First-principles data

At the r2SCAN+U level, Ca3Ni2O7 [Cmc21] shows an average Ca Bader charge of 1.59 e, an average Ni Bader charge of 1.52 e and an average O Bader charge of -1.11 e. According to DFT (r2SCAN), Ba3SrIr2O9 [C2/c] has an average Ba Bader charge of 1.62 e, an average Sr Bader charge of 1.57 e, an average Ir Bader charge of 1.93 e and an average O Bader charge of -1.14 e.